Simulation summary

GaN(0001), with NH2 on three in four of the top Ga atoms and NH3 on the rest, after adsorbing 5.7 HF per nm², 1.05 nm² cell by RPBE//r2SCAN+rVV10 (remark: the polar slab has an unscreened field) -> shift of the vacuum level from the unmodified surface (against the potential deep in the slab) 0.32 eV